DFT results

| crystal | case | method | remark | result |
|---|---|---|---|---|
| amorphous SiO2 film surface with an areal OH density of 4.1/nm² | reaction O-H* + MoCl5 → O-MoCl4* + HCl at a full inhibitor layer of (dimethylamino)trimethylsilane (bound by SiMe3(NMe2) + H* → SiC3H9* + C2H7N; 2.8 per nm²), less one molecule per cell,, 1.45 nm² slab cell, gas phase at 10 Pa | transition-state theory on rev-vdW-DF2//r²SCAN+rVV10 | not checked against measurements; one patch of a glass that a learned potential made; the slab has a lower form; with estimated vibrations | Arrhenius activation energy referenced to the adsorbed state at 400 °C 0.85 eV; base-10 logarithm of the unimolecular rate constant from the adsorbed state in s⁻¹ at 400 °C 5.7; base-10 logarithm of the reactive sticking coefficient, 400 °C -7.6 |
| amorphous Si3N4 with 4.3 NH2 and 4.3 NH per nm² | reaction N-H* + BuCCH → N-(BuCCH·H)* (BuCCH = 1-hexyne), 1.16 nm² cell, gas at 10 Pa | transition-state theory on rev-vdW-DF2//r²SCAN+rVV10 | this method missed its lab check on sticking probabilities; its edge-sharing tetrahedra may be unusually reactive; one patch of a glass that a learned potential made; the slab has a lower form; with estimated vibrations | Arrhenius activation energy referenced to the adsorbed state at 250 °C 1.65 eV; base-10 logarithm of the unimolecular rate constant from the adsorbed state in s⁻¹ at 250 °C -4.4; log k_b (base 10, backward reaction, s⁻¹) at 250 °C -13.9; base-10 logarithm of the reactive sticking coefficient, 250 °C -15.8 |